triclinic Sc₂SiO₄(CO₃) in P1̄
functional: r²SCAN
conduction-band effective mass at 18° from [111]: 2.8 m₀
conduction-band effective mass at 16° from [11̄1̄]: 4.4 m₀
conduction-band effective mass at 7° from [111̄]: 16 m₀

trigonal BaSrVF₆ in P3̄1c
functional: r2SCAN+U
electron effective mass in the ab plane: 0.57 m₀
me*[001]: 0.54 m₀

monoclinic Cs₃Tl₂PuO₆ in C2/m
functional: r²SCAN
electron effective mass at 8° from the a axis: 2.9 m₀
electron mass 8° off the ab-plane normal: 6.9 m₀

monoclinic NaBi(SeO₄)₂ in C2/m
functional: r²SCAN
electron effective mass along the b axis: 0.38 m₀
electron mass 12° off the ab-plane normal: 1.1 m₀
electron effective mass at 12° from the a axis: 1.4 m₀

C18H16ClN3O2 in P-1
functional: r2SCAN+rVV10
me*[001]: 4.8 m₀
me* at 14° from b: 17 m₀
electron effective mass at 7° from the normal to the bc plane: 29 m₀

Hg3SbI3 in Pm
functional: r2SCAN+rVV10
electron effective mass along the b axis: 0.049 m₀
conduction-band effective mass at 19° from [101̄]: 0.25 m₀
conduction-band effective mass at 17° from [101]: 0.60 m₀

Ni2InSbO6 in R3
functional: r2SCAN+U
electron effective mass in the ab plane: 0.31 m₀
me*[001]: 0.30 m₀

C3H5N13O2 in C2/c
functional: r2SCAN+rVV10
electron effective mass along a: 3.7 m₀
electron effective mass along the b axis: 5.3 m₀

BaGe(SO4)2 in R-3m
functional: r²SCAN
electron effective mass in the ab plane: 0.95 m₀

monoclinic BaAsS₂ in P2₁/c
functional: r2SCAN+rVV10
conduction-band effective mass at 25° from [101]: 0.58 m₀
conduction-band effective mass at 4° from [101̄]: 0.67 m₀
electron effective mass along the b axis: 1.6 m₀

RbNaCeO3 in P21/m
functional: r²SCAN
electron effective mass along the b axis: 16 m₀

orthorhombic K₂CuTaS₄ in Fddd
functional: r2SCAN+rVV10
electron effective mass along a: 1.1 m₀
electron effective mass along the b axis: 2.2 m₀
me*[001]: 18 m₀

orthorhombic Ba₂CoO₄ in Cmcm
functional: r2SCAN+U
electron effective mass along a: 4.2 m₀
electron effective mass along the b axis: 8.8 m₀

Rb5LaO4 in Pmmn
functional: r2SCAN+rVV10
electron effective mass along a: 0.48 m₀
electron effective mass along the b axis: 0.48 m₀
me*[001]: 0.50 m₀

orthorhombic PtSiS in Pbca
functional: r²SCAN
electron effective mass along a: 0.24 m₀
electron effective mass along the b axis: 0.28 m₀
me*[001]: 0.31 m₀

monoclinic Na₂MgPuTe₄ in P2/m
functional: r2SCAN+rVV10
electron effective mass at 7° from the a axis: 3.6 m₀
electron effective mass along the b axis: 7.6 m₀
electron mass 7° off the ab-plane normal: 10 m₀

triclinic Cs₄Ga₂Se₅ in P1̄
functional: r2SCAN+rVV10
conduction-band effective mass at 17° from [101̄]: 0.67 m₀
conduction-band effective mass at 21° from [11̄1]: 1.3 m₀
conduction-band effective mass at 12° from [110]: 1.6 m₀

nchwaningite (Mn₂SiO₃(OH)₂·H₂O)
functional: r2SCAN+U+rVV10
me*[001]: 0.43 m₀
electron effective mass along a: 0.44 m₀
electron effective mass along the b axis: 0.47 m₀

Cs2U2O5F2 in C2/m
functional: r2SCAN+U
electron effective mass along the b axis: 2.4 m₀
electron effective mass along a: 3.9 m₀

SrCaMnTiO6 in P4mm
functional: r2SCAN+U
electron effective mass in the ab plane: 0.28 m₀

C34H32N2S2 in P-1
functional: r2SCAN+rVV10
effective mass of electrons in the [011̄] direction: 0.43 m₀

trigonal CaYInCl₆ in P3̄1c
functional: r2SCAN+rVV10
electron effective mass in the ab plane: 2.0 m₀
me*[001]: 1.2 m₀

LiYI3 in P21/m
functional: r2SCAN+rVV10
electron effective mass along the b axis: 0.47 m₀
effective mass of electrons in the [101̄] direction: 4.6 m₀

monoclinic Na₃Sr₂RuO₆ in C2/m
functional: r²SCAN
electron effective mass along a: 5.3 m₀
electron effective mass along the b axis: 20 m₀
electron effective mass perpendicular to the ab plane: 35 m₀